First-principles data

crystal  symmetry  case  functional  remark  result
Sc2Zr2BiAs  I4mm  neutral Zr-on-Sc antisite (9-fold site), 30-atom cell  DFT-PBEsol  -  DOS within ~0.4 eV of EF 0.799 states/eV per atom
TiVMoCo  F-43m  -  TM  -  DOS within ~0.4 eV of EF 0.787 states/eV per atom
γ-Ti3O5  C2/c  Si substituting for Ti (site 1 of 2), 1 in 12  DFT-PBEsol  -  DOS within ~0.4 eV of EF 0.627 states/eV per atom
monoclinic Ba2YZrO6  C2/m, no. 12  -  TASK  -  DOS within ~0.4 eV of EF 0.940 states/eV per atom
tetragonal MgLa4Zn  P4/mmm, no. 123  calcium substituting for magnesium, site fraction 1/4  MS0  -  DOS within ~0.4 eV of EF 1.210 states/eV per atom
orthorhombic TiNb2WAl12  Cmm2, no. 35  neutral niobium-on-aluminum antisite (next to 8 Al, 3 Nb and 1 W), cell size N_atoms = 48  DFT-r2SCAN  -  DOS within ~0.4 eV of EF 0.260 states/eV per atom
tetragonal Ag5Cu2  I4/mmm, no. 139  lithium substituting for silver (site 3 of 3), site fraction 1/25  r²SCAN+D4  -  DOS within ~0.4 eV of EF 0.270 states/eV per atom
Zr4FeGa  P4/mcc  neutral Ga interstitial, 24-atom cell  DFT-PBEsol  -  DOS within ~0.4 eV of EF 1.077 states/eV per atom
monoclinic Sn3Ge3Si2  Pm, no. 6  thallium substituting for tin (next to 2 Ge, 1 Si and 1 Sn), site fraction 1/12  DFT-PBEsol  -  DOS within ~0.4 eV of EF 0.149 states/eV per atom
tetragonal Ta2CoNi5Al4  I4/mmm, no. 139  -  N12  -  DOS within ~0.4 eV of EF 0.676 states/eV per atom; energy relative to the composition-weighted average of TaCo3Al2 and TaNi3Al2 in their P4/mmm forms 7.257 meV atom⁻¹
tetragonal Mg2RhAu  P4/mmm, no. 123  -  mBEEF  -  DOS within ~0.4 eV of EF 0.266 states/eV per atom
Hf4Pd2Ag3Au3  I4mm  -  DFT-r2SCAN  -  DOS within ~0.4 eV of EF 0.341 states/eV per atom; energy relative to the composition-weighted average of Hf2PdAu3 and Hf2PdAg3 in their P4mm forms -5.045 meV atom⁻¹
Ir12Te31Se  R3  -  DFT-PBEsol  -  DOS within ~0.4 eV of EF 0.326 states/eV per atom
IrNiCu2Al4  Cmm2  Pt substituting for Ir, 1 in 4  rMS-RPBEl  -  DOS within ~0.4 eV of EF 0.273 states/eV per atom
tetragonal Sc2NbPt9  P4/mmm, no. 123  lutetium substituting for scandium, site fraction 1/4  LDA+U  -  DOS within ~0.4 eV of EF 0.402 states/eV per atom
tetragonal WPt14Pd  P4/mmm, no. 123  neutral platinum vacancy (site 5 of 5), cell size N_atoms = 32  r²SCAN+SOC  -  DOS within ~0.4 eV of EF 1.061 states/eV per atom
tetragonal Sc3PdAg2  P4/mmm, no. 123  neutral palladium vacancy, cell size N_atoms = 24  DFT-HSE06  -  DOS within ~0.4 eV of EF 0.628 states/eV per atom
monoclinic NbSi3C4  Pm, no. 6  phosphorus substituting for carbon (site 1 of 8), site fraction 1/16  DFT-r2SCAN  -  DOS within ~0.4 eV of EF 0.185 states/eV per atom
rhombohedral Ta2Nb2V3C7  R-3m, no. 166  -  optB88-vdW  -  DOS within ~0.4 eV of EF 0.485 states/eV per atom
Ag2RhCl6  R-3  neutral Ag vacancy, 36-atom cell  DFT-r2SCAN  -  DOS within ~0.4 eV of EF 0.717 states/eV per atom
GaSn2Sb  I-42d  -  BEEF-vdW  -  DOS within ~0.4 eV of EF 0.098 states/eV per atom
tetragonal TaNb4Mo5  P4/mmm, no. 123  -  r²SCAN+SOC  -  DOS within ~0.4 eV of EF 0.703 states/eV per atom
orthorhombic Ca2Pt3CuAs4  C222, no. 21  silicon substituting for arsenic (site 2 of 3), site fraction 1/12  DFT-r2SCAN  -  DOS within ~0.4 eV of EF 0.337 states/eV per atom
tetragonal TaNb8  I4/mmm, no. 139  neutral nitrogen interstitial defect, cell size N_atoms = 27  DFT-PBEsol  doubtful  DOS within ~0.4 eV of EF 1.149 states/eV per atom
Sc4C2SbP  P-6m2  -  mTASK  -  DOS within ~0.4 eV of EF 0.179 states/eV per atom
cubic Hf3ZrO  Pm-3m, no. 221  nitrogen substituting for oxygen, 25% N substitution  WC  -  DOS within ~0.4 eV of EF 0.767 states/eV per atom
rhombohedral In3Se  R-3m, no. 166  -  DFT-HSE06  -  DOS within ~0.4 eV of EF 0.333 states/eV per atom
tetragonal Ti5Te4  I4/m, no. 87  bromine substituting for tellurium, site fraction 1/12  DFT-HSE06  -  DOS within ~0.4 eV of EF 0.574 states/eV per atom
orthorhombic V5B2Ge  Fmmm, no. 69  -  DFT-r2SCAN  -  DOS within ~0.4 eV of EF 0.434 states/eV per atom
corundum-type V2O3  R-3c  C substituting for O, 1 in 24  r²SCAN+rVV10  -  DOS within ~0.4 eV of EF 0.450 states/eV per atom; spin polarisation of the electronic states near the Fermi level 97.45 %; total magnetic moment per cell 30 μ_B; highest spin magnetic moment among all atomic sites 1.658 μ_B
monoclinic Sr3La3Si4  C2, no. 5  -  DFT-r2SCAN  -  DOS within ~0.4 eV of EF 0.593 states/eV per atom
La6ZrO12  R-3  neutral Zr-on-La antisite, 38-atom cell  vdW-DF2  -  DOS within ~0.4 eV of EF 0.995 states/eV per atom